DFT results

Task: estimate the HSE03 result for YCo2NiGa4 intermetallic in R-3m, rhombohedral.
Answer: near-Fermi-level density of states (DOS, window half-width ≈ 0.2 eV) 0.422 states/eV per atom